DFT results

DFT (PBEsol) predicts that MnRu3 (space group Pmmn) (biaxial ε_∥ = -1.2%, (001) plane) has a volume per atom of 12.4 Å³ per atom.
DFT (PBEsol) gives YFeIrSi2 (space group I-4m2) (biaxial ε_∥ = +1%, (001) plane) a volume per atom of 15.6 Å³ per atom.
DFT-LDA gives NbRu5C4 (space group P4/mmm) a volume per atom of 10.5 Å³ per atom.
PET-OMat-S (machine-learned potential) predicts that TiAl5TaCr2 (space group Cm) has a volume per atom of 14.9 Å³ per atom.
r2SCAN meta-GGA gives Ru3RhCo6 (space group P3m1) (remark: doubtful) a volume per atom of 12.0 Å³ per atom.
vdW-DF2 gives InHO (space group P-1) a volume per atom of 17.0 Å³ per atom.
PET-OMAD-S (machine-learned potential) predicts that Ge3Si2C (space group P3m1) (-3% strain applied along the [0001] axis) has a volume per atom of 17.7 Å³ per atom.
EAM (force field) predicts that TaWCo6 (space group Pmm2) (-1% biaxial strain in the (001) plane) has a volume per atom of 12.1 Å³ per atom.